First-principles data

crystal	space group	system	functional	remark	result	experiment
calcium ruthenium cobalt boride (Ca2Ru3CoB4)	#115	C-for-B substitution (next to 4 Ru), 1 in 16	r2SCAN+rVV10	-	mean density of states in a window of roughly ±0.4 eV centred on EF 0.436 states/eV per atom	-
scandium aluminum germanide (ScAlGe)	-	(100)-cut slab, about 8 Å thick (on the ordered crystal's own axes), with Tl for the outermost Al	DFT (LDA)	-	WF 3.49 eV	-
Sc-Ru-Ni-Zn compound ScRuNiZn	#216	-	OFR2	-	mean density of states in a window of roughly ±0.2 eV centred on EF 0.675 states/eV per atom; average electron speed at the Fermi level 4.049 10⁵ m/s	-
MnBSi(010) surface	#11	4.3 Å film	DFT-r2SCAN	doubtful	mean density of states in a window of roughly ±0.2 eV centred on EF 0.397 states/eV per atom; near-EF spin polarization -50.25 %; highest spin magnetic moment among all atomic sites 2.973 μ_B	-
Rh-Pt-Al compound RhPt2Al4	#166	(0001)-oriented surface, 13.7 Å film	TM	-	mean density of states in a window of roughly ±0.2 eV centred on EF 0.130 states/eV per atom	-
InAlS2Se	#36	2D sheet, 2 layers	DFT (LDA)	-	VBM depth below vacuum 6.60 eV	-
cerium cobalt antimonide (CeCoSb2)	#129	(100)-oriented surface, 4.3 Å film	DFT-PBEsol	-	WF 4.12 eV	-
Y-Ru-Zn compound Y3Ru3Zn8	#12	neutral Y monovacancy (12-fold site), 28-atom cell, from the pure elements	optB88-vdW	doubtful: it includes the strain energy of another functional's geometry	energy of formation 2.84 eV	-
potassium iridium oxide (K2IrO4)	#12	(001)-oriented surface, 11.6 Å film	DFT-r2SCAN	-	⟨dNN⟩ 2.112 Å; extent of the slab's atomic coordinates along the surface normal 9.312 Å; smallest interatomic separation 1.813 Å	-
Cr-Pt compound CrPt3	#139	neutral O in an interstitial position, 32-atom cell, Cr-rich	DFT-HSE06	doubtful: it includes the strain energy of another functional's geometry	energy of formation 1.90 eV	-
2H-BaNiO3	P63/mmc	Si substituting for O, 1 in 18	r2SCAN+rVV10	-	total magnetization of the cell 4 μ_B; highest spin magnetic moment among all atomic sites 0.804 μ_B	-
Ta-W compound Ta2W3	#123	(001)-oriented surface, 8.0 Å film	optB88-vdW	-	WF 4.24 eV	-
Mg3Pb4S3Se4	#160	-	optB88-vdW	-	calculated largest Eg near the Fermi energy 0.425 eV; calculated gap between the highest occupied and lowest unoccupied levels 0.425 eV	-
ScBiSe	P4/nmm	(110) surface, 10.8 Å film	PET-OMAD-S (machine-learned potential)	-	surface formation energy 0.45 J/m²	-
niobium tin sulfide (NbSnS4)	#12	2D sheet, 1 layer	r2SCAN+D3(BJ)	-	mean density of states in a window of roughly ±0.2 eV centred on EF 0.445 states/eV per atom	-
lanthanum platinum telluride (La3PtTe2)	#139	(100)-oriented surface, 8.9 Å film	DFT-HSE06	doubtful: it includes the strain energy of another functional's geometry	surface formation energy 0.77 J/m²	-
Ga15SeN16	#160	-	DFT-HSE06	-	calculated largest Eg near the Fermi energy 1.382 eV; calculated gap between the highest occupied and lowest unoccupied levels 1.382 eV; highest spin magnetic moment among all atomic sites 0.438 μ_B	-
SrSb2	P21/m	(110) surface, 12.7 Å film	DFT-PBEsol	-	WF 4.16 eV	-
Cd2HgO3	R-3m	(11-20) surface, 6.8 Å film	r2SCAN+rVV10	-	VBM depth below vacuum 5.29 eV	-
In7GaAs7Sb	Cm	neutral As vacancy (site 4 of 5), 32-atom cell	DFT-HSE06	-	calculated largest Eg near the Fermi energy 0.263 eV; calculated gap between the highest occupied and lowest unoccupied levels 0.000 eV	-
YFBr2	Immm	sheet, 4 layers	HSEsol	-	VBM depth below vacuum 8.30 eV	-
Hf4AlC2Se	#187	neutral antisite Se on the C sublattice, 32-atom cell	MS-PBEl	-	mean density of states in a window of roughly ±0.4 eV centred on EF 0.263 states/eV per atom	-
CsAsH	#12	neutral H monovacancy, 54-atom cell	DFT-HSE06	-	total magnetization of the cell 1 μ_B; highest spin magnetic moment among all atomic sites 0.238 μ_B	-
lanthanum germanide (LaGe)	#63	(100)-oriented surface, 11.3 Å film	DFT-HSE06	-	mean density of states in a window of roughly ±0.2 eV centred on EF 0.597 states/eV per atom	-
barium palladium tin antimonide (BaPd2SnSb)	#129	-	r2SCAN+SOC	-	mean density of states in a window of roughly ±0.4 eV centred on EF 0.508 states/eV per atom	-
platinum telluride (PtTe5)	-	(100)-cut slab, about 10 Å thick	DFT-PBEsol	-	mean density of states in a window of roughly ±0.2 eV centred on EF 0.616 states/eV per atom	-
nickel iron selenide (NiFe2Se4)	#12	(001)-oriented surface, 5.2 Å film	DFT-PBEsol	-	surface formation energy 0.72 J/m²	-
zincblende MgSe	-	Re-for-Mg substitution, 1 in 27	DFT-HSE06	-	calculated largest Eg near the Fermi energy 1.831 eV; total magnetization of the cell 1 μ_B; highest spin magnetic moment among all atomic sites 0.679 μ_B	undoped MgSe (zinc blende, F-43m): band gap = 4.05 eV (300 K)
FeCo3Ni2	C2/m	-	DFT-r2SCAN	-	mean density of states in a window of roughly ±0.2 eV centred on EF 0.876 states/eV per atom; near-EF spin polarization -69.32 %; highest spin magnetic moment among all atomic sites 2.874 μ_B	-
ordered Sn0.5Ge0.5(0001) surface	#194	14.1 Å film, hydrogen-capped	DFT-HSE06	-	VBM depth below vacuum 4.69 eV	-
Hf2Zr2CN	#65	Se-for-N substitution, 1 in 4	DFT-r2SCAN	-	cell length a 7.729 Å; lattice parameter b 7.818 Å; c lattice constant 3.389 Å; average nearest-neighbor distance at the 6-coordinate dopant site 2.513 Å; relative variation of the volume per atom 5.212 %	-
Mg3V2O8	Cmce	In substituting for Mg (site 2 of 2), 1 in 6	DFT-r2SCAN	-	total magnetization of the cell 1 μ_B; highest spin magnetic moment among all atomic sites 0.368 μ_B	-